Simulation summary

* baddeleyite-type HfO2, vacancy-carbon pair (VO–CO), on the O site with 4 Hf neighbours at a mean 2.20 Å and the O site with 3 Hf neighbours at a mean 2.08 Å, net spin 0 μB at charge 0 and 1 μB at charge -1: HISS offset ΔQ of the potential energy curve minima for charge states 0 and -1 3.35 amu^½ Å, maximum displacement of any atom between the q = 0 and q = -1 geometries 0.16 Å
* gaseous Mo(NtBu)2(NMe2)2, name: bis(tert-butylimido)bis(dimethylamido)molybdenum: G0W0@ωB97X-D3(BJ)//ωB97X-D3(BJ) (remark: not checked against measurements) EB of occupied level 13 (numbered from the HOMO, degenerate levels grouped) 13.6 eV, EB of occupied level 14 (numbered from the HOMO, degenerate levels grouped) 13.8 eV, EB of occupied level 15 (numbered from the HOMO, degenerate levels grouped) 14.7 eV, EB of occupied level 16 (numbered from the HOMO, degenerate levels grouped) 15.0 eV, EB of occupied level 17 (numbered from the HOMO, degenerate levels grouped) 15.2 eV, EB of occupied level 18 (numbered from the HOMO, degenerate levels grouped) 15.3 eV
* NiSi (Pnma, #62), pair of substitutional As on the Si site and off-centre substitutional C on the Ni site, MnP type structure, 96-site supercell, 1.97 Å apart, on lattice sites 2.26 Å apart, sharing no host neighbours, C beside 3 Si and 1 Ni: RPBE on rescaled r2SCAN geometries (remark: not checked against measurements; may include binding to the vacancy beside C; the interaction reaches far, so further shells and periodic images may matter) binding energy (positive for attraction) -0.036 eV
* bare Ir(100) following oxygen adsorption, 13.6 × 10¹⁴ cm⁻² O added, 1.18 nm² cell: r2SCAN+rVV10 (remark: this method missed its lab check on level shifts) work function 7.57 eV, work-function difference, modified minus unmodified surface 1.83 eV